Computed values

When PCl4Br (Cm) is calculated with r2SCAN+D4, the energy relative to competing phases is 127 meV per atom.
When Th2IrCl2 (P-3m1) is calculated with r2SCAN+rVV10, the energy relative to competing phases is -30 meV per atom and the electronic DOS g(EF) is 0.58 per eV per atom.
We ran r2SCAN on Ir2Co2Fe (P63/mmc) and found that its energy relative to competing phases is 75 meV per atom, its cohesive energy per atom is 5.69 eV per atom and its electronic DOS g(EF) is 0.61 per eV per atom.
When GaCuLa2O6 (C2/m) is calculated with r2SCAN, the energy relative to competing phases is 37 meV per atom.
We ran r2SCAN+rVV10 on 2-manganese tetraphosphide (P-1) and found that its energy relative to competing phases is 9 meV per atom.
We ran r2SCAN+U on Co2Cs3O5 (Pm) and found that its energy relative to competing phases is 20 meV per atom.
We ran r2SCAN on CuLi2F4 (Cmce) and found that its energy relative to competing phases is 42 meV per atom.
When Be5LiH11 (P21/c) is calculated with r2SCAN, the energy relative to competing phases is 16 meV per atom.
When BeAl2TiO6 (P-1) is calculated with r2SCAN, the energy relative to competing phases is 42 meV per atom and the cohesive energy per atom is 6.49 eV per atom.
We ran r2SCAN on Bi3LiNa5 (C2) and found that its energy relative to competing phases is 11 meV per atom.
When Tc3Rh (Pmmn) is calculated with r2SCAN, the energy relative to competing phases is 24 meV per atom and the electronic DOS g(EF) is 0.84 per eV per atom.
When CaIBr (C2/m) is calculated with r2SCAN+rVV10, the energy relative to competing phases is 22 meV per atom.